DFT results

Formula, Symmetry, Functional, Electronic DOS in a window of about ±0.4 eV centered on the Fermi energy [states/eV per atom]
Hf2ZrTiSi4, Pm, r2SCAN, 0.291